Simulation summary

Compound & Theory & Remark & Result \\
\hline
gas-phase protolysis Ni(CH2CHCH2)Cp + CH3OH → Ni(CH3O)Cp + CH3CHCH2 & PW6B95-D3(BJ)//ωB97X-D3(BJ) & the same calculation in ωB97M-V missed its lab check on transition metals' reaction enthalpies & reaction enthalpy at 298 K 10.5 kJ/mol \\
gas-phase reaction Al(CH3CH(CH2)CH3)F2 → Al(CH3CH(CH2)CH3)F + F & ωB97M(2)//PBE0-D3(BJ) & not checked against measurements & reaction enthalpy at 298 K 656.4 kJ/mol \\
the gas-phase reaction RhF4 → RhF3 + F & ωB97M(2)//PBE0-D3(BJ) & not checked against measurements & reaction enthalpy at 298 K 268.4 kJ/mol \\
gas-phase reaction SiH2I2 + HF → SiH2FI + HI & ωB97M-V//PBE0-D3(BJ) & - & reaction enthalpy at 298 K -54.8 kJ/mol; Gibbs energy of reaction at 298 K and 1 bar -57 kJ/mol; Gibbs energy of reaction at 500 K and 1 bar -59 kJ/mol; Gibbs energy of reaction at 700 K and 1 bar -61 kJ/mol \\
gas-phase ligand exchange SiCl4 + Al(N(CH3)2)3 → SiCl3N(CH3)2 + Al(N(CH3)2)2Cl & ωB97M-V//ωB97X-D3(BJ) & not checked against measurements & reaction enthalpy at 298 K -72.8 kJ/mol; Gibbs energy of reaction at 100 °C and 1 bar -86.9 kJ/mol; Gibbs energy of reaction at 200 °C and 1 bar -90.4 kJ/mol; Gibbs energy of reaction at 300 °C and 1 bar -93.7 kJ/mol; Gibbs energy of reaction at 400 °C and 1 bar -97.0 kJ/mol \\
gas-phase reaction IrF6 → IrF5 + F & PBE0-D3(BJ) & not checked against measurements & reaction enthalpy at 298 K 306.9 kJ/mol; reaction entropy at 298 K and 1 bar 175 J/(mol K) \\
gas-phase reaction IrF3 + H2 → IrHF2 + HF & ωB97M-V//PBE0-D3(BJ) & not checked against measurements & reaction enthalpy at 298 K -105.3 kJ/mol; Gibbs energy of reaction at 298 K and 1 bar -110 kJ/mol; Gibbs energy of reaction at 500 K and 1 bar -113 kJ/mol; Gibbs energy of reaction at 700 K and 1 bar -116 kJ/mol \\
gas-phase reaction Al(N(CH3)2)2(EtCp) → Al(cyclo[C(CHCH3)CHCHCHCH])(N(CH3)2) + HN(CH3)2 & ωB97M(2)//PBE0-D3(BJ) & not checked against measurements & reaction enthalpy at 298 K 232.4 kJ/mol \\